DFT results

[r²SCAN+rVV10] single Hf atom adsorbed on graphene (remark: functionals disagree on its spin): distance to the nearest C atom (at the easiest hop's saddle) = 2.29 Å, height above the clean surface's outermost atom (at the easiest hop's saddle) = 2.06 Å, Bader charge (at the easiest hop's saddle) = 0.75 e, magnitude of its Hirshfeld spin moment (at the easiest hop's saddle) = 0.85 μB